DFT results

| Crystal | Space group | System | Functional | Remark | Result |
|---|---|---|---|---|---|
| the reaction acac* + CH3OH* → Hacac* + CH3O* on Ru(10-11) | - | Hacac: acetylacetone (enol), acac: acetylacetonate | optB88-vdW//rev-vdW-DF2 | the same calculation in rev-vdW-DF2 missed its lab check | transition-state energy relative to the separately adsorbed reactants 0.41 eV |
| In-Ga-Zn oxide (amorphous, 1:1:4 metal atomic ratio) | - | O atom (bonded to 3 In and 1 Ga at 2.09 to 2.29 Å), defect-free, melt-quenched sample 1 | LAK on r2SCAN geometries | such values missed their lab check; a learned potential made the glass | C_Q(¹⁷O) -1.74 MHz |
| Si₃Ge (P-4m2) doped to a level of 2.5×10²⁰/cm³ by replacing 2.08% of its Ge with P | - | ordered alloy, neutral dopants in a periodic supercell, undoped r2SCAN lattice parameters, without SOC | LAK on r2SCAN geometries | the same calculation in HSE06 missed its lab check; the sampled k-points may miss some valleys | optical mass m_opt with the donors replaced by host atoms and jellium at the same free-electron count 0.450 m_e; unscreened Drude plasma energy with the dopants replaced by jellium at the same free-electron density 0.877 eV |
| intermetallic Hf₂Ni₂Sn | No. 127 | r2SCAN-relaxed structure | r2SCAN + Boltzmann transport with a constant mean free path | not checked against measurements | orbital MR (B ⊥ I, Bλ = 100 T nm, three-axis average) 1.3 %; orbital MR (B ⊥ I, Bλ = 1000 T nm, three-axis average) 36 %; orbital LMR at B × MFP = 100 T nm (mean of three axes) 0.86 %; orbital LMR at B × MFP = 1000 T nm (mean of three axes) 19 % |